Simulation summary

* detachment of the C(CHCH₃)CHCHCHCH ring from Ru(cyclo[C(CHCH₃)CHCHCHCH])* on Ru(0001), with both the ring and Ru remaining adsorbed: harmonic transition-state theory on rev-vdW-DF2 (remark: this method missed its lab check on barriers; the barrier may be too low, as DFT didn't follow the whole path) log10 of the forward rate coefficient in s⁻¹ at 200 °C 7.8, log10 of the forward rate coefficient in s⁻¹ at 300 °C 8.8, log10 of the forward rate coefficient in s⁻¹ at 400 °C 9.4, base-10 logarithm of the per-site reverse rate constant in s⁻¹ at 300 °C and unit coverages 4.6